DFT results

- alpha-quartz SiO2 [P3221], As on Si's site next to C on Si's site, charge +1, C1 symmetry: r²SCAN average C–O bond length over 3 bonds to the defect C 1.283 angstrom, total magnetic moment (spin contribution) 0 μB